Computed values

1. Zr<sub>5</sub>Pb<sub>3</sub>S in P6<sub>3</sub>/mcm, #193, (11-22) surface plane, terminated by Pb over 2 Zr: r²SCAN surface energy 1.26 J/m2